Calculated properties

PBE0-D3(BJ) on r2SCAN+rVV10 geometries run on densified a-SiO2, one Xe atom, single-cell bottleneck in a ring containing 8 silicon and 8 oxygen atoms, center-to-nearest-atom distance 1.69 Å in the pristine glass, closest approach 2.70 Å between Xe and O (remark: not checked against measurements; the glass is a bond-switching model) finished: barrier to permeation (highest point of the easiest path through the glass, relative to the free gas) = 3.96 eV, barrier to diffusion (highest point of the easiest path through the glass, relative to the lowest site) = 3.88 eV
PBE0-D3(BJ) on r2SCAN+rVV10 geometries run on organosilicate glass (SiCOH) with two methyl groups to three Si (modelled as Si27C18O45H54), one Xe atom, at one cell's bottleneck, centred 1.86 Å from the nearest atom of the undisturbed glass, closest contact Xe to H 3.00 Å (remark: not checked against measurements; the glass is a bond-switching model; one of the path's saddles is unconfirmed, so the barrier may be too low; a lower path may be missing) finished: barrier to permeation (highest point of the easiest path through the glass, relative to the free gas) = 0.46 eV, barrier to diffusion (highest point of the easiest path through the glass, relative to the lowest site) = 0.68 eV
PBE0-D3(BJ) on r2SCAN+rVV10 geometries run on Si28B24N54C8H10 model of amorphous SiBCN with 8 at.% hydrogen, one H2 molecule, bottleneck in one amorphous cell, ringed by 4 Si, 5 B and 9 N atoms, centred 1.78 Å from the closest atom of the unperturbed matrix, shortest contact d(H–H) = 1.84 Å (remark: not checked against measurements; the glass is a bond-switching model; for the intact gas, which may also react with the glass) finished: barrier to permeation (highest point of the easiest path through the glass, relative to the free gas) = 0.05 eV, barrier to diffusion (highest point of the easiest path through the glass, relative to the lowest site) = 0.25 eV
PBE0-D3(BJ) on r2SCAN+rVV10 geometries run on hydrogenated a-SiCN containing 21 atom % H (Si46N32C26H28 supercell), one H2 molecule, bottleneck in one amorphous cell, ringed by 11 Si, 5 C and 6 N atoms, centred 1.87 Å from the closest atom of the unperturbed matrix, shortest contact d(H–H) = 1.88 Å (remark: not checked against measurements; the glass is a bond-switching model; for the intact gas, which may also react with the glass) finished: barrier to permeation (highest point of the easiest path through the glass, relative to the free gas) = 0.13 eV, barrier to diffusion (highest point of the easiest path through the glass, relative to the lowest site) = 0.32 eV
PBE0-D3(BJ) on r2SCAN+rVV10 geometries run on amorphous Si36O75H6 cell representing SiO2 with one OH per six silicon atoms, one He atom, single-cell bottleneck in a ring containing 9 silicon and 9 oxygen atoms, center-to-nearest-atom distance 2.05 Å in the pristine glass, closest approach 2.33 Å between He and O (remark: not checked against measurements; the glass is a bond-switching model) finished: barrier to permeation (highest point of the easiest path through the glass, relative to the free gas) = 0.28 eV, barrier to diffusion (highest point of the easiest path through the glass, relative to the lowest site) = 0.33 eV
r2SCAN on r2SCAN+rVV10 geometries run on organosilica glass (SiCOH) with Si:CH3 = 3:1 (model composition Si30C10O55H30), one Ne atom (remark: not checked against measurements; the glass is a bond-switching model) finished: barrier to permeation (highest point of the easiest path through the glass, relative to the free gas, median over 5 cells) = 0.19 eV, barrier to diffusion (highest point of the easiest path through the glass, relative to the lowest site, median over 5 cells) = 0.25 eV
r2SCAN on r2SCAN+rVV10 geometries run on P-doped silica glass (PSG, atomic P/Si = 1/8, Si32P4O74 supercell), one H2 molecule, bottleneck of one cell, ring = 9 Si + 1 P + 10 O, d(bottleneck center–nearest atom) = 2.13 Å in the unperturbed host, guest–host d_min = 2.35 Å for H···O (remark: not checked against measurements; the glass is a bond-switching model) finished: barrier to permeation (highest point of the easiest path through the glass, relative to the free gas) = 0.33 eV, barrier to diffusion (highest point of the easiest path through the glass, relative to the lowest site) = 0.37 eV
r2SCAN+rVV10 run on BPSG with an atomic ratio B:P:Si = 3:2:14 (modeled as Si28B6P4O75), one N2 molecule, at one cell's bottleneck, in a ring of 5 Si, 1 B, 1 P and 7 O atoms, centred 2.26 Å from the nearest atom of the undisturbed glass, closest contact N to B 2.54 Å (remark: not checked against measurements; the glass is a bond-switching model) finished: barrier to permeation (highest point of the easiest path through the glass, relative to the free gas) = 0.68 eV, barrier to diffusion (highest point of the easiest path through the glass, relative to the lowest site) = 0.93 eV, zero-point correction to the barrier to permeation = 0.05 eV